Simulation summary

[PET-MAD, by classical dynamics] CsCu₂ScBr₆ [No. 2], element: Cu, temperature: 600, vacancies: 0 (remark: an upper limit): log10 of Cu's tracer diffusion coefficient (or its upper limit) at 600 K in the perfect crystal, in dynamics under a universal potential = -6.13 cm²/s, log10 of Cu's ionic conductivity (or its upper limit) at 600 K in the perfect crystal, in dynamics under a universal potential = -1.95 S/cm
[PET-MAD, by classical dynamics] Cu₂Zn₈S₉ [No. 156], element: Cu, temperature: 600, vacancies: 0: log10 of Cu's tracer diffusion coefficient (or its upper limit) at 600 K in the perfect crystal, in dynamics under a universal potential = -5.92 cm²/s, log10 of Cu's ionic conductivity (or its upper limit) at 600 K in the perfect crystal, in dynamics under a universal potential = -1.28 S/cm, activation energy of Cu's diffusion in the perfect crystal, in dynamics under a universal potential = 0.31 eV